Computed values

[HSE06] silicon-I, hydrogen interstitial defect complexed with a gold substitutional, charge 0, spin 1, about Cs symmetry, nucleus: Si with 4 Si at 2.35 to 2.36 Å, 3.77 Å from the atom with the most spin, mean of 2 alike (remark: the ground state is unsure; the isotropic part lacks core polarization): isotropic ²⁹Si hyperfine parameter A_iso = -9.71 MHz, anisotropic ²⁹Si hyperfine constant b (A∥ = a + 2b) = -2.27 MHz